Calculated properties

| Compound | Space group | Case | Functional | Surface energy [J/m2] |
|---|---|---|---|---|
| trigonal ordered Cd₀.₅Hg₀.₅S | P3m1 | (112̄0) face, 8.3 Å film | rev-vdW-DF2 | 0.37 |